DFT results

According to r²SCAN, MgO8Sb2SrZn (P3) (remark: doubtful: the cell and its end members may not have kept one structure) has an energy of mixing ΔE_mix (reference states: SrMg2Sb2O8 and SrZn2Sb2O8, both in space group P-3) of 0.285 meV per atom.